1. AgCoZr4 [No. 123], (110) facet, 4.5 Å thick film: PBEsol+DMFT calculated band gap Eg 0.00 eV
2. Mo3Cr [P4/mmm], (110) surface, 6.5 Å film: HISS calculated band gap Eg 0.00 eV
3. ordered Mg0.2Hg0.4Zn0.4Te [No. 44], (100) facet, 6.7 Å thick film: HSE06 calculated band gap Eg 1.65 eV
4. InCuAgMg [No. 216], (110) facet, 9.2 Å thick film: HSE06 calculated band gap Eg 0.00 eV
5. ordered BeAl0.5Ga0.5SiN3 [No. 1]: DD-r2SCANH calculated band gap Eg 6.84 eV
6. AlNiScN [No. 129], (100) facet, 5.0 Å thick film: HSE06 calculated band gap Eg 0.00 eV
7. Au5Hf [No. 12], (010) facet, 7.9 Å thick film: LDA calculated band gap Eg 0.00 eV
8. L12 niobium trialuminide: PBEsol+DMFT calculated band gap Eg 0.00 eV [experimental value: NbAl3 (tI8 (Al3Ti type), I4/mmm): band gap = 0 eV (a metal, no gap)]
9. InPtSr [No. 198]: HISS calculated band gap Eg 0.00 eV
10. ordered Hf0.5Ti2.5Rh4In [No. 10]: HISS calculated band gap Eg 0.00 eV
11. CdPdLa [No. 189]: MGGAC calculated band gap Eg 0.00 eV
12. Au3InSbBi [No. 11], (100) facet, 14.8 Å thick film: r²SCAN calculated band gap Eg 0.00 eV
13. NiRh4 [No. 87], (100) facet, 8.8 Å thick film: HSEsol calculated band gap Eg 0.00 eV
14. BiIn5Mg2 [No. 55], (100) facet, 13.6 Å thick film: HSE06 calculated band gap Eg 0.00 eV
15. Ga11ScGe6O30 [No. 1]: HSE06 calculated band gap Eg 4.56 eV
16. ordered Hf0.5Zr0.5Ag, slab cut parallel to the (110) plane, t ≈ 7 Å, outermost Zr atoms replaced with Ti: HISS calculated band gap Eg 0.00 eV